DFT results

Q: What does r2SCAN meta-GGA give for Na5CuP2 (space group P63/mmc)?
A: The total magnetic moment per atom is 0.00 μB per atom.

Q: What does r2SCAN meta-GGA give for Li3PO4 (space group P-43m)?
A: The total magnetic moment per atom is 0.00 μB per atom.

Q: What does r2SCAN+rVV10 give for Cs2RbAl2AsSe3 (space group Pmn21)?
A: The total magnetic moment per atom is 0.00 μB per atom.

Q: What does r2SCAN+rVV10 give for tetragonal Ge₂Ir₈MgRb₂Sc₅ (space group I4/mmm, tetragonal)?
A: The total magnetic moment per atom is 0.00 μB per atom.

Q: What does r2SCAN+rVV10 give for trigonal V₇CH₃Se₁₄ (space group P3, trigonal) (remark: the magnetic order is undecided)?
A: The total magnetic moment per atom is 0.34 μB per atom.

Task: estimate the r2SCAN meta-GGA result for orthorhombic Ba-Y-Pt compound BaY₃Pt₄ (space group Pmn2₁, orthorhombic).
Answer: total magnetic moment per atom 0.00 μB per atom

Task: estimate the r2SCAN+rVV10 result for tetragonal CdBeS₂ (cadmium beryllium sulfide) (space group P4₁2₁2, tetragonal).
Answer: total magnetic moment per atom 0.00 μB per atom

Task: estimate the r2SCAN+rVV10 result for tetragonal BaTa₆Re₄As₄ (barium tantalum rhenium arsenide) (space group P4/mmm, tetragonal).
Answer: total magnetic moment per atom 0.00 μB per atom

Q: What does r2SCAN+rVV10 give for monoclinic Cr₂₂O₇₂PRe (space group Pm, monoclinic)?
A: The total magnetic moment per atom is 0.00 μB per atom.

Q: What does r2SCAN meta-GGA give for Ru5ZnAl7 (space group P4/nmm)?
A: The total magnetic moment per atom is 0.00 μB per atom.

Task: estimate the HSEsol result for scheelite-type hafnium silicate (space group I4₁/a, tetragonal).
Answer: total magnetic moment per atom 0.00 μB per atom

Task: estimate the r2SCAN+U result for triclinic Cu₂NiTcO₄ (copper nickel technetium oxide) (space group P1̄, triclinic).
Answer: total magnetic moment per atom 0.00 μB per atom

Q: What does DFT-LDA give for tetragonal Cu-Au-Al compound CuAuAl (space group I4mm, tetragonal)?
A: The total magnetic moment per atom is 0.00 μB per atom.

Task: estimate the r2SCAN meta-GGA result for tetragonal Rb-Y-Au compound RbY₂Au₄ (space group I4/mmm, tetragonal).
Answer: total magnetic moment per atom 0.00 μB per atom

Task: estimate the r2SCAN+rVV10 result for RbSn2As2 (space group R-3m).
Answer: total magnetic moment per atom 0.00 μB per atom

Q: What does r2SCAN+rVV10 give for trigonal SrTh₂BiSb₂ (strontium thorium bismuth antimonide) (space group P3̄m1, trigonal)?
A: The total magnetic moment per atom is 0.00 μB per atom.

Q: What does r2SCAN meta-GGA give for K3GaV2O8 (space group C2)?
A: The total magnetic moment per atom is 0.00 μB per atom.

Task: estimate the r2SCANh result for orthorhombic AgBa₆O₂₄Sn₈Sr (space group Amm2, orthorhombic).
Answer: total magnetic moment per atom 0.03 μB per atom

Q: What does r2SCAN meta-GGA give for monoclinic Zr₂₄OsW₇N₄₈ (zirconium osmium tungsten nitride) (space group Cm, monoclinic) (remark: the magnetic order is undecided)?
A: The total magnetic moment per atom is 0.03 μB per atom.

Q: What does r2SCAN meta-GGA give for orthorhombic Ge₄SiTeY₆ (space group Pmmn, orthorhombic)?
A: The total magnetic moment per atom is 0.00 μB per atom.

Task: estimate the r2SCAN meta-GGA result for orthorhombic V₂W₃O₁₂ (vanadium tungsten oxide) (space group Pbcn, orthorhombic) (remark: the magnetic order is undecided).
Answer: total magnetic moment per atom 0.24 μB per atom

Task: estimate the r2SCAN meta-GGA result for Ru3PtAl4 (space group Pmmm).
Answer: total magnetic moment per atom 0.00 μB per atom

Q: What does r2SCAN meta-GGA give for tetragonal CuLi₇O₁₆Si₄Sr₄ (space group P4̄, tetragonal)?
A: The total magnetic moment per atom is 0.00 μB per atom.

Q: What does r2SCAN meta-GGA give for monoclinic SrIrO₄ (strontium iridium oxide) (space group P2₁/c, monoclinic)?
A: The total magnetic moment per atom is 0.00 μB per atom.

Q: What does r2SCAN meta-GGA give for orthorhombic RuRh₃P₃ (ruthenium rhodium phosphide) (space group Pnma, orthorhombic)?
A: The total magnetic moment per atom is 0.00 μB per atom.

Task: estimate the r2SCAN+rVV10 result for trigonal YInP₂ (yttrium indium phosphide) (space group P3m1, trigonal).
Answer: total magnetic moment per atom 0.00 μB per atom

Q: What does r2SCAN+rVV10 give for tetragonal Mg₂RhAgSb₂ (magnesium rhodium silver antimonide) (space group P4̄m2, tetragonal)?
A: The total magnetic moment per atom is 0.00 μB per atom.

Q: What does r2SCAN meta-GGA give for cubic Zr-Pd-In compound Zr₆Pd₁₆In₇ (space group Fm3̄m, cubic)?
A: The total magnetic moment per atom is 0.00 μB per atom.

Task: estimate the r2SCAN meta-GGA result for tetragonal Ir-Ga compound Ir₂Ga (space group P4/mmm, tetragonal).
Answer: total magnetic moment per atom 0.00 μB per atom

Q: What does r2SCAN meta-GGA give for orthorhombic MgCrB₄ (magnesium chromium boride) (space group Immm, orthorhombic)?
A: The total magnetic moment per atom is 0.00 μB per atom.

Q: What does r2SCAN+rVV10 give for orthorhombic Cs₂Sc₄O₇ (cesium scandium oxide) (space group Cmc2₁, orthorhombic)?
A: The total magnetic moment per atom is 0.00 μB per atom.

Q: What does r2SCAN+U give for triclinic Y₈BiMn₇O₂₄ (yttrium bismuth manganese oxide) (space group P1̄, triclinic)?
A: The total magnetic moment per atom is 0.70 μB per atom.